Relaxed structures from a DFT study of interstitial H near the interface of SiO2 on Si(001) (model 2)

They can include metastable forms and reference structures, such as a clean host or a free molecule. Learned potentials proposed many of the starting structures, and made any amorphous part.

A periodic cell (H7O84Si167, net moment 1 μB), relaxed in r2SCAN:
258
Lattice="12.1738 0 0 0 12.1738 0 0.0833 -0.0539 29.9199" pbc="T T T"
H 12.119 8.184 0.057
Si 9.069 6.951 0.212
Si 7.024 10.746 0.536
Si 4.111 5.246 0.668
O 7.85 7.933 0.662
Si 0.937 0.404 0.806
O 8.604 5.575 0.928
H 3.529 1.23 1.11
Si 10.064 3.007 1.087
O 3.861 6.796 1.057
Si 11.164 7.755 1.094
O 2.045 11.418 1.139
Si 4.914 1.759 1.216
Si 0.027 4.097 1.217
Si 10.91 11.64 1.25
Si 7.314 8.841 1.939
O 2.987 9.097 1.883
Si 6.146 0.052 2.21
Si 8.735 4.588 2.23
Si 1.136 2.331 2.291
Si 4.738 3.755 2.37
Si 3.54 7.647 2.414
Si 9.922 1.147 2.475
Si 12.056 6.066 2.463
Si 10.992 9.656 2.465
Si 2.513 10.561 2.452
Si 6.74 4.269 3.534
Si 5.587 7.996 3.506
Si 7.931 0.658 3.632
Si 9.031 9.186 3.619
Si 4.353 11.493 3.614
Si 2.957 3 3.678
Si 1.797 6.672 3.705
Si 10.274 5.455 3.82
Si 0.637 10.219 3.826
Si 11.649 1.808 3.869
Si 6.13 6.121 4.898
Si 3.678 1.159 4.975
Si 7.309 2.473 4.989
Si 9.639 7.346 5.044
Si 4.938 9.709 5.016
Si 8.49 10.99 5.017
Si 2.393 4.833 5.051
Si 0.05 12.103 5.125
Si 10.974 3.65 5.155
Si 1.222 8.426 5.168
Si 4.292 5.472 6.31
Si 1.894 0.558 6.417
Si 5.488 1.823 6.35
Si 9.114 3.028 6.424
Si 7.858 6.699 6.406
Si 11.502 7.881 6.434
Si 3.103 9.087 6.405
Si 6.703 10.354 6.406
Si 10.337 11.533 6.4
Si 0.619 4.264 6.485
Si 6.095 0.006 7.741
Si 4.884 3.651 7.719
Si 3.68 7.264 7.748
Si 9.743 1.186 7.758
Si 1.252 2.392 7.772
Si 8.503 4.867 7.765
Si 12.144 6.082 7.819
Si 7.28 8.526 7.771
Si 10.938 9.723 7.781
Si 2.481 10.914 7.774
Si 7.928 0.574 9.107
Si 11.586 1.77 9.118
Si 3.069 3.029 9.12
Si 6.692 4.24 9.126
Si 1.834 6.705 9.126
Si 5.466 7.909 9.135
Si 9.111 9.115 9.129
Si 0.621 10.326 9.117
Si 4.287 11.567 9.121
Si 10.322 5.452 9.157
Si 3.665 1.195 10.501
Si 7.301 2.377 10.462
Si 10.947 3.588 10.467
Si 2.443 4.863 10.464
Si 6.101 6.088 10.478
Si 9.729 7.309 10.491
Si 1.224 8.527 10.509
Si 4.865 9.752 10.49
Si 8.531 10.942 10.497
Si 12.197 12.128 10.514
Si 9.124 2.945 11.819
Si 0.603 4.234 11.796
Si 4.277 5.471 11.821
Si 6.691 10.365 11.836
Si 1.853 0.56 11.889
Si 5.498 1.776 11.857
Si 7.916 6.716 11.852
Si 11.545 7.929 11.859
Si 3.04 9.181 11.87
Si 10.369 11.502 11.88
Si 8.51 4.81 13.095
Si 12.119 6.055 13.132
Si 3.681 7.327 13.141
Si 9.728 1.132 13.232
Si 1.245 2.433 13.165
Si 4.922 3.636 13.164
Si 7.338 8.592 13.202
Si 10.982 9.715 13.327
Si 6.04 12.119 13.268
Si 2.422 10.935 13.36
Si 1.798 6.713 14.379
Si 11.601 1.806 14.505
Si 3.107 3.017 14.493
Si 6.749 4.254 14.525
Si 10.275 5.413 14.476
Si 5.512 7.952 14.506
Si 7.877 0.511 14.605
Si 9.114 9.166 14.679
Si 0.595 10.327 14.789
Si 4.265 11.503 14.75
Si 2.585 4.965 15.668
Si 10.983 3.632 15.844
Si 6.342 6.19 15.807
Si 9.368 7.109 15.822
Si 7.42 2.44 15.856
Si 3.67 1.276 15.981
Si 1.149 8.299 15.982
Si 12.152 0.127 16.057
Si 4.854 9.57 16.104
Si 8.482 10.97 16.162
O 7.851 6.656 16.423
Si 0.754 4.298 16.908
Si 4.228 6.016 17.037
Si 11.318 7.558 17.139
Si 5.581 1.995 17.197
Si 9.359 2.588 17.224
Si 10.099 0.228 17.293
Si 3.218 8.209 17.273
Si 1.827 0.815 17.394
Si 6.729 9.972 17.546
O 5.343 3.344 18.081
O 11.025 8.888 18.058
O 11.543 6.321 18.23
H 2.216 11.777 18.169
O 6.039 0.862 18.259
Si 1.513 2.898 18.543
O 9.111 3.369 18.669
Si 4.277 4.385 18.715
H 0.101 6.391 18.854
O 3.026 8.542 18.877
Si 6.042 11.631 19.042
O 2.927 3.545 19.068
O 8.86 7.888 19.297
Si 7.286 8.382 19.302
Si 10.174 8.832 19.434
O 6.311 7.073 19.458
Si 10.407 11.741 19.518
O 4.546 11.388 19.635
O 9.637 10.32 19.658
O 0.473 2.911 19.792
O 12 11.692 19.896
O 4.873 4.946 20.113
Si 8.89 3.285 20.275
O 7.088 11.775 20.279
Si 2.988 8.339 20.483
H 7.069 9.167 20.541
O 7.815 2.115 20.58
Si 5.422 6.372 20.64
O 11.157 8.506 20.648
O 9.651 0.379 20.698
O 2.309 0.061 20.774
O 1.527 7.793 20.916
O 10.316 3.014 20.99
O 8.247 4.593 20.991
O 4.158 7.332 20.976
Si 3.633 11.298 20.961
Si 8.081 0.599 21.068
Si 11.893 2.773 21.209
O 3.191 9.765 21.194
Si 0.737 12.127 21.178
Si 0.069 7.844 21.62
O 0.135 1.321 21.785
O 11.738 6.322 21.77
O 6.315 6.037 21.954
O 4.526 11.739 22.224
O 0.192 3.837 22.315
Si 7.346 4.835 22.33
O 0.678 10.999 22.304
H 7.886 0.425 22.509
O 6.589 3.462 22.776
Si 12.035 5.272 22.951
O 12.233 8.627 23.045
Si 12.219 10.181 23.522
O 8.255 5.26 23.608
O 4.968 1.585 23.748
O 1.158 5.814 23.726
Si 4.586 0.021 23.767
O 10.714 10.731 23.772
O 10.828 5.291 24.007
Si 6.114 2.655 24.101
O 3.13 11.913 24.42
Si 9.438 4.795 24.618
O 5.703 11.4 24.608
O 9.548 3.178 24.717
O 7.331 1.855 24.829
O 0.977 10.404 24.836
O 8.204 10.646 24.752
O 6.325 8.882 24.945
O 3.244 5.231 25.021
O 5.623 6.351 24.965
Si 9.728 11.093 25.008
O 5.481 3.737 25.111
O 9.671 0.537 25.211
Si 1.66 5.413 25.195
Si 6.725 10.398 25.334
Si 8.84 1.915 25.431
Si 4.749 5.104 25.512
Si 2.378 10.946 25.468
O 0.988 3.981 25.602
Si 6.063 7.606 25.883
O 3.329 9.698 25.867
O 9.23 5.456 26.085
O 1.281 6.625 26.204
O 10.306 10.175 26.207
O 2.914 2.436 26.571
O 7.403 7.255 26.715
O 0.452 1.56 26.811
Si 1.382 2.912 26.765
O 4.875 7.914 26.938
O 2.113 11.722 26.858
O 8.783 2.228 27.014
O 6.674 10.549 26.966
O 4.729 5.171 27.129
H 3.633 2.675 27.166
Si 8.292 6.029 27.274
Si 3.741 9.001 27.279
O 12.022 8.511 27.497
Si 1.097 7.44 27.594
Si 11.118 9.876 27.562
Si 0.891 0.227 27.659
O 7.309 4.823 27.755
O 11.977 11.222 27.847
O 2.434 8.305 27.925
O 5.436 2.926 28.079
O 1.141 3.704 28.138
Si 5.777 4.518 28.157
O 5.514 0.303 28.257
O 4.419 10.069 28.305
Si 5.838 10.876 28.346
O 9.274 0.149 28.491
Si 8.88 1.721 28.529
O 9.162 6.593 28.524
O 0.93 6.289 28.74
O 9.99 9.782 28.748
Si 5.868 1.682 29.039
O 1.28 0.731 29.154
O 7.462 1.834 29.292
Si 1.316 4.792 29.298
O 9.887 2.643 29.394
O 5.502 5.129 29.619
Si 9.387 11.09 29.578
O 2.889 4.716 29.746

A periodic cell (H7O84Si167, net moment 1 μB), relaxed in r2SCAN:
258
Lattice="12.1738 0 0 0 12.1738 0 0.0833 -0.0539 29.9199" pbc="T T T"
H 12.117 8.172 0.062
Si 9.066 6.947 0.221
Si 7.028 10.746 0.55
Si 4.102 5.243 0.678
O 7.849 7.934 0.668
Si 0.934 0.406 0.825
O 8.596 5.574 0.939
H 3.528 1.229 1.118
Si 10.058 3.006 1.098
O 3.855 6.795 1.064
Si 11.162 7.752 1.102
Si 4.913 1.758 1.227
Si 0.02 4.094 1.23
O 2.044 11.419 1.15
Si 10.908 11.641 1.264
Si 7.314 8.839 1.949
O 2.983 9.097 1.892
Si 6.146 0.051 2.222
Si 8.731 4.587 2.241
Si 1.132 2.332 2.305
Si 4.734 3.755 2.379
Si 3.537 7.647 2.422
Si 9.919 1.147 2.488
Si 12.052 6.065 2.474
Si 10.991 9.654 2.472
Si 2.512 10.561 2.463
Si 6.736 4.269 3.544
Si 5.585 7.997 3.512
Si 7.928 0.659 3.644
Si 9.03 9.186 3.628
Si 4.351 11.494 3.623
Si 2.955 3.001 3.689
Si 1.793 6.673 3.714
Si 10.269 5.455 3.83
Si 0.634 10.221 3.836
Si 11.644 1.809 3.882
Si 6.126 6.123 4.904
Si 3.675 1.161 4.985
Si 7.305 2.474 5
Si 4.936 9.71 5.023
Si 8.489 10.991 5.026
Si 2.389 4.835 5.06
Si 9.635 7.347 5.053
Si 0.046 12.104 5.138
Si 10.969 3.653 5.167
Si 1.218 8.428 5.176
Si 4.288 5.477 6.317
Si 1.892 0.561 6.427
Si 5.484 1.826 6.36
Si 9.109 3.032 6.436
Si 7.852 6.699 6.412
Si 11.498 7.884 6.442
Si 3.1 9.091 6.409
Si 6.701 10.357 6.413
Si 10.332 11.538 6.412
Si 0.614 4.268 6.495
Si 6.091 0.007 7.749
Si 4.88 3.658 7.726
Si 9.737 1.192 7.771
Si 1.249 2.397 7.78
Si 8.498 4.871 7.775
Si 12.139 6.087 7.827
Si 3.673 7.269 7.752
Si 7.274 8.527 7.776
Si 10.934 9.726 7.787
Si 2.481 10.918 7.781
Si 7.918 0.581 9.119
Si 11.583 1.778 9.128
Si 3.066 3.037 9.124
Si 6.684 4.248 9.137
Si 1.829 6.713 9.132
Si 5.454 7.917 9.138
Si 9.105 9.116 9.129
Si 0.618 10.33 9.118
Si 4.287 11.568 9.133
Si 10.316 5.459 9.166
Si 3.666 1.203 10.501
Si 7.289 2.386 10.473
Si 10.941 3.599 10.476
Si 2.441 4.871 10.466
Si 6.086 6.101 10.48
Si 9.723 7.317 10.499
Si 1.22 8.538 10.514
Si 4.862 9.751 10.503
Si 8.522 10.94 10.492
Si 12.193 12.13 10.514
Si 9.114 2.959 11.824
Si 0.601 4.249 11.799
Si 4.268 5.481 11.83
Si 7.896 6.74 11.848
Si 6.693 10.363 11.847
Si 1.856 0.56 11.88
Si 5.485 1.788 11.873
Si 11.541 7.945 11.863
Si 3.035 9.18 11.88
Si 10.36 11.496 11.865
Si 1.246 2.437 13.142
Si 8.473 4.831 13.076
Si 12.117 6.071 13.135
Si 9.704 1.12 13.206
Si 4.911 3.658 13.183
Si 3.692 7.331 13.159
Si 7.35 8.606 13.228
Si 10.975 9.725 13.329
Si 6.037 12.12 13.263
Si 2.429 10.946 13.354
Si 11.588 1.786 14.442
Si 10.237 5.466 14.431
Si 1.793 6.738 14.398
Si 3.085 3.018 14.496
Si 6.73 4.288 14.536
Si 5.522 7.949 14.518
Si 7.87 0.511 14.601
Si 9.139 9.168 14.714
Si 4.277 11.482 14.749
Si 0.598 10.35 14.77
Si 10.831 3.584 15.705
Si 2.595 4.966 15.686
Si 7.385 2.446 15.829
Si 6.366 6.215 15.835
Si 9.409 7.127 15.88
Si 12.117 0.141 16.027
Si 3.692 1.267 15.959
Si 1.172 8.367 15.991
Si 4.874 9.564 16.121
Si 8.48 10.983 16.168
O 7.882 6.665 16.459
Si 0.508 4.596 16.616
Si 4.247 6.057 17.007
Si 11.48 7.315 17.108
Si 5.581 1.982 17.194
Si 9.3 2.589 17.188
Si 10.074 0.282 17.274
Si 1.849 0.746 17.328
Si 3.225 8.23 17.288
O 12.135 5.846 17.499
Si 6.745 9.952 17.559
H 0.653 3.478 17.76
O 5.328 3.319 18.093
H 2.21 11.753 18.171
O 6.057 0.849 18.252
O 9.11 3.383 18.64
O 11.337 7.981 18.578
Si 1.617 2.675 18.699
Si 4.293 4.425 18.652
O 2.882 3.627 18.925
O 3.004 8.515 18.901
Si 6.015 11.61 19.025
O 9.979 10.132 19.144
Si 7.266 8.383 19.364
Si 10.491 11.641 19.419
O 6.256 7.096 19.495
O 8.823 7.855 19.464
Si 10.254 8.61 19.573
O 4.509 11.429 19.621
O 12.063 11.711 19.881
O 0.661 2.772 19.975
O 4.827 4.936 20.09
Si 8.927 3.187 20.241
O 7.043 11.687 20.282
O 7.929 1.953 20.514
Si 2.948 8.331 20.51
H 7.014 9.185 20.585
O 9.634 -0.005 20.694
Si 5.375 6.351 20.653
O 2.31 0.048 20.84
O 10.374 2.838 20.877
O 8.296 4.468 21.011
O 4.087 7.277 21.014
O 1.455 7.909 20.968
O 10.976 8.633 21.01
Si 3.65 11.292 20.981
Si 8.114 0.439 21.05
O 3.25 9.751 21.204
Si 0.737 12.061 21.23
Si 11.91 2.666 21.302
Si 12.205 7.872 21.742
O 11.746 6.322 21.794
O 0.11 1.218 21.911
O 6.316 5.957 21.921
O 4.555 11.738 22.233
Si 7.353 4.763 22.314
O 0.667 10.871 22.289
O 0.089 3.794 22.376
H 7.918 0.337 22.498
O 6.598 3.388 22.75
Si 12.008 5.265 22.976
O 0.104 8.563 23.219
O 8.237 5.214 23.601
Si 12.224 10.145 23.582
O 1.158 5.763 23.729
Si 4.597 0.007 23.783
O 4.963 1.573 23.781
O 10.721 10.717 23.794
O 10.804 5.321 24.032
Si 6.126 2.63 24.107
O 3.138 11.9 24.425
Si 9.421 4.783 24.628
O 5.712 11.389 24.626
O 9.559 3.167 24.719
O 7.345 1.835 24.835
O 8.21 10.639 24.775
O 0.971 10.457 24.882
O 3.248 5.194 25.016
O 5.609 6.354 24.962
O 6.33 8.874 24.962
Si 9.735 11.083 25.027
O 5.518 3.745 25.094
O 9.685 0.528 25.221
Si 1.665 5.387 25.203
Si 8.852 1.904 25.441
Si 6.732 10.388 25.356
Si 4.756 5.092 25.508
Si 2.39 10.958 25.5
O 0.982 3.964 25.62
Si 6.053 7.597 25.894
O 3.325 9.696 25.887
O 9.2 5.439 26.092
O 1.298 6.61 26.204
O 10.31 10.168 26.228
O 2.918 2.442 26.576
O 7.386 7.237 26.733
O 0.456 1.543 26.822
Si 1.382 2.897 26.782
O 4.865 7.902 26.946
O 2.149 11.737 26.891
O 8.793 2.224 27.02
O 6.675 10.538 26.986
O 4.735 5.158 27.123
H 3.63 2.644 27.195
Si 8.279 6.014 27.293
Si 3.737 8.991 27.297
O 12.021 8.492 27.496
Si 1.098 7.423 27.595
Si 11.128 9.863 27.578
Si 0.904 0.219 27.68
O 7.305 4.804 27.778
O 2.429 8.293 27.937
O 12.005 11.199 27.858
O 5.425 2.913 28.088
O 1.137 3.682 28.157
Si 5.769 4.505 28.166
O 5.504 0.292 28.269
O 4.42 10.053 28.325
Si 5.836 10.865 28.366
O 9.282 0.143 28.497
Si 8.882 1.714 28.537
O 9.156 6.583 28.533
O 0.921 6.271 28.738
O 10.002 9.777 28.765
Si 5.864 1.671 29.049
O 1.275 0.734 29.173
O 7.459 1.821 29.289
Si 1.308 4.779 29.31
O 9.882 2.64 29.405
O 5.488 5.124 29.622
Si 9.392 11.087 29.589
O 2.881 4.712 29.756

A periodic cell (H7O84Si167, net moment 1 μB), relaxed in r2SCAN:
258
Lattice="12.1738 0 0 0 12.1738 0 0.0833 -0.0539 29.9199" pbc="T T T"
H 12.123 8.175 0.06
Si 9.068 6.944 0.212
Si 7.032 10.744 0.548
Si 4.111 5.244 0.672
O 7.852 7.929 0.666
Si 0.939 0.406 0.822
O 8.605 5.569 0.93
H 3.531 1.227 1.117
Si 10.064 3.005 1.096
O 3.866 6.795 1.062
Si 11.165 7.75 1.096
O 2.047 11.418 1.146
Si 4.917 1.755 1.224
Si 0.027 4.093 1.225
Si 10.913 11.64 1.262
Si 7.317 8.837 1.945
O 2.987 9.096 1.89
Si 6.149 0.049 2.22
Si 8.735 4.587 2.237
Si 1.136 2.33 2.304
Si 4.74 3.754 2.374
Si 3.542 7.646 2.42
Si 9.923 1.145 2.487
Si 12.056 6.063 2.469
Si 10.994 9.651 2.469
Si 2.514 10.56 2.46
Si 6.741 4.268 3.541
Si 5.59 7.995 3.512
Si 7.932 0.657 3.641
Si 9.033 9.184 3.626
Si 4.353 11.493 3.622
Si 2.96 3.001 3.686
Si 1.798 6.671 3.71
Si 10.274 5.454 3.826
Si 0.637 10.218 3.834
Si 11.648 1.807 3.881
Si 6.13 6.121 4.904
Si 3.679 1.159 4.985
Si 7.31 2.473 4.997
Si 4.94 9.709 5.023
Si 8.492 10.989 5.024
Si 2.393 4.833 5.059
Si 9.639 7.345 5.051
Si 0.049 12.101 5.137
Si 10.971 3.65 5.165
Si 1.222 8.425 5.175
Si 4.292 5.474 6.318
Si 1.895 0.558 6.428
Si 5.489 1.825 6.359
Si 9.112 3.029 6.436
Si 7.857 6.699 6.412
Si 11.501 7.882 6.44
Si 3.104 9.088 6.41
Si 6.704 10.355 6.413
Si 10.334 11.536 6.412
Si 0.617 4.265 6.493
Si 4.884 3.654 7.726
Si 6.097 0.007 7.75
Si 9.738 1.188 7.775
Si 1.249 2.393 7.781
Si 8.499 4.868 7.775
Si 12.141 6.084 7.826
Si 3.68 7.266 7.755
Si 7.278 8.526 7.777
Si 10.934 9.722 7.788
Si 2.484 10.913 7.782
Si 7.921 0.579 9.127
Si 11.584 1.775 9.133
Si 3.068 3.033 9.122
Si 6.688 4.245 9.138
Si 1.832 6.71 9.129
Si 5.465 7.91 9.143
Si 9.106 9.114 9.136
Si 0.618 10.328 9.119
Si 4.294 11.562 9.131
Si 10.318 5.457 9.165
Si 3.667 1.196 10.499
Si 7.293 2.388 10.481
Si 10.944 3.598 10.479
Si 2.442 4.868 10.464
Si 6.099 6.094 10.492
Si 9.722 7.311 10.502
Si 1.22 8.532 10.512
Si 4.874 9.749 10.506
Si 8.526 10.939 10.507
Si 12.193 12.126 10.521
Si 9.118 2.966 11.835
Si 0.602 4.257 11.801
Si 4.267 5.479 11.828
Si 1.858 0.559 11.883
Si 5.484 1.782 11.872
Si 7.911 6.72 11.87
Si 11.54 7.937 11.861
Si 3.037 9.185 11.869
Si 6.701 10.353 11.865
Si 10.365 11.493 11.886
Si 1.249 2.44 13.138
Si 8.499 4.821 13.126
Si 12.098 6.071 13.146
Si 3.672 7.336 13.146
Si 9.712 1.132 13.217
Si 4.904 3.649 13.176
Si 7.355 8.584 13.248
Si 10.97 9.704 13.343
Si 6.036 12.12 13.273
Si 2.43 10.938 13.358
Si 1.777 6.758 14.387
Si 11.601 1.798 14.453
Si 3.081 3.025 14.5
Si 6.721 4.261 14.541
Si 10.258 5.474 14.51
Si 5.5 7.938 14.511
Si 7.874 0.508 14.606
Si 9.152 9.122 14.742
Si 0.597 10.337 14.775
Si 4.272 11.488 14.759
Si 2.546 4.989 15.663
Si 10.923 3.604 15.766
Si 6.281 6.178 15.829
Si 7.392 2.434 15.857
Si 12.15 0.141 16.016
Si 3.671 1.273 15.971
Si 9.326 7.072 15.961
Si 1.207 8.37 16.021
Si 4.892 9.56 16.12
Si 8.503 10.97 16.156
O 7.76 6.654 16.492
Si 0.653 4.341 16.86
Si 4.191 6.022 17.038
Si 11.439 7.343 17.018
Si 10.101 0.279 17.241
Si 5.568 1.971 17.212
Si 9.338 2.593 17.192
Si 3.257 8.236 17.299
Si 1.808 0.851 17.355
Si 6.773 9.947 17.541
O 12.17 5.795 17.664
O 5.315 3.321 18.088
H 2.184 11.88 18.222
O 6.015 0.842 18.285
Si 1.477 2.932 18.507
H 12.151 5.821 18.634
O 11.325 7.873 18.567
O 9.148 3.359 18.66
Si 4.263 4.387 18.698
O 3.036 8.539 18.909
O 2.883 3.584 19.034
O 10.054 10.111 19.044
Si 6.035 11.582 19.018
Si 7.261 8.385 19.359
Si 10.536 11.626 19.367
O 6.265 7.087 19.486
O 8.825 7.877 19.488
Si 10.27 8.604 19.54
O 4.55 11.323 19.628
O 0.441 3.005 19.762
O 12.102 11.688 19.84
O 4.858 4.919 20.105
Si 8.909 3.171 20.255
O 7.075 11.655 20.266
O 7.927 1.921 20.507
Si 2.967 8.327 20.512
Si 5.389 6.344 20.65
H 6.985 9.182 20.577
O 9.666 12.135 20.642
O 2.364 0.019 20.804
O 1.462 7.888 20.929
Si 8.151 0.406 21.026
O 10.319 2.849 20.975
O 8.251 4.463 20.983
O 4.093 7.261 21.006
O 11.009 8.674 20.967
Si 3.683 11.254 20.984
Si 11.908 2.755 21.192
Si 0.786 12.097 21.164
O 3.247 9.727 21.252
O 0.223 1.322 21.739
Si 12.222 7.91 21.721
O 11.735 6.367 21.782
O 6.322 5.977 21.93
O 4.587 11.716 22.233
O 0.136 3.854 22.287
Si 7.344 4.767 22.308
O 0.658 10.978 22.295
H 7.982 0.292 22.477
O 6.587 3.395 22.746
Si 12.016 5.288 22.946
O 0.141 8.624 23.178
O 8.245 5.206 23.586
Si 12.233 10.202 23.563
O 1.152 5.793 23.721
Si 4.611 0.003 23.777
O 4.968 1.57 23.768
O 10.718 10.732 23.787
O 10.809 5.306 24
Si 6.121 2.633 24.101
O 3.149 11.901 24.416
Si 9.429 4.78 24.613
O 5.72 11.397 24.639
O 9.568 3.167 24.724
O 7.345 1.846 24.829
O 8.215 10.633 24.773
O 0.971 10.489 24.875
O 3.242 5.206 25.006
O 5.609 6.351 24.958
O 6.327 8.876 24.956
Si 9.736 11.087 25.026
O 5.506 3.742 25.089
O 9.68 0.53 25.225
Si 1.66 5.4 25.191
Si 8.85 1.908 25.44
Si 6.737 10.385 25.357
Si 4.748 5.092 25.502
Si 2.395 10.972 25.495
O 0.975 3.976 25.604
Si 6.052 7.597 25.886
O 3.318 9.701 25.885
O 9.208 5.448 26.074
O 1.295 6.617 26.2
O 10.317 10.173 26.223
O 2.922 2.468 26.543
O 7.388 7.24 26.723
O 0.46 1.554 26.818
Si 1.384 2.91 26.765
O 4.864 7.904 26.938
O 2.159 11.755 26.886
O 8.787 2.227 27.02
O 6.684 10.53 26.988
O 4.729 5.156 27.118
H 3.626 2.631 27.181
Si 8.282 6.016 27.277
Si 3.738 8.995 27.291
O 12.026 8.498 27.495
Si 1.1 7.427 27.593
Si 11.135 9.87 27.573
Si 0.909 0.229 27.674
O 7.305 4.806 27.758
O 2.433 8.294 27.937
O 12.013 11.206 27.85
O 5.43 2.912 28.082
O 1.15 3.692 28.144
Si 5.77 4.504 28.154
O 5.515 0.29 28.265
O 4.424 10.055 28.32
Si 5.842 10.863 28.364
O 9.285 0.147 28.496
Si 8.884 1.717 28.536
O 9.155 6.582 28.523
O 0.925 6.274 28.735
O 10.009 9.782 28.761
Si 5.869 1.671 29.045
O 1.279 0.74 29.17
O 7.463 1.824 29.293
Si 1.315 4.782 29.303
O 9.886 2.642 29.403
O 5.494 5.123 29.613
Si 9.396 11.089 29.586
O 2.886 4.716 29.755
